Computed values

RhIn2 (P4/mmm)
functional: HSE06
density of states within about 0.4 eV of the Fermi level: 0.391 states/eV per atom

HfTi2NbN4 (P4mm), Sn-on-Ti substitution (site 1 of 2), 1 in 8
functional: r²SCAN
density of states within about 0.4 eV of the Fermi level: 0.388 states/eV per atom

Zr2N2O (C2/m)
functional: r²SCAN
volume: 12.2 Å³/atom

Pt5Ag3 (Cmmm), neutral Ag-site vacancy (next to 4 Ag and 8 Pt), 32-atom cell
functional: r²SCAN
mean outward shift of the defect site's first shell of neighbours: -0.061 Å
largest shift of a host atom: 0.172 Å